{"compound": "bare m-HfO2(001) surface", "system": "surface Hf atom (bonded to 5 O, and to F of the adsorbate; 0.9 Å below the adsorbate-free surface's top heavy atom) beside intact adsorbed NF3, adsorbed at a surface density of 0.95 × 10¹⁴ per cm²", "method": "PBEsol ΔSCF on r2SCAN+rVV10 geometries", "remark": "its lab check passed, but had no case like this; the surface is metastable, as it has a lower form; its calibration, in a metal, may not carry over; at best metastable, as a reacted form is lower; less sure for a transition metal in a compound", "EB(Hf 4f7/2) (adsorbate-free surface E_vac = 0, calibrated to one experimental line) [eV]": 21.88}